Computed values

gaseous Ir(NH2)2F4
functional: r2SCAN-D4//ωB97X-D3(BJ)
remark: the doublet is spin-contaminated, so the true gap may be twice this; strong spin-orbit coupling is left out
quartet-to-doublet spin-state energy difference, E$_{doublet}$ − E$_{quartet}$: 21.7 kJ mol⁻¹

gaseous Co(SiClF2)Cl
functional: ωB97M-V//ωB97X-D3(BJ)
remark: a ground state's spin is unsure
quartet-to-doublet spin-state energy difference, E$_{doublet}$ − E$_{quartet}$: 30.6 kJ mol⁻¹